Within DFT (r2SCAN), fluorite-type rhodium dihydride is found to have a coherence length without defects of 2517 nm, a London penetration depth without defects in r2SCAN of 40 nm, a product of λ and the phonons' mean square energy in r2SCAN of 1742 meV² and a logarithmic mean energy of the phonons that couple in r2SCAN of 34.2 meV.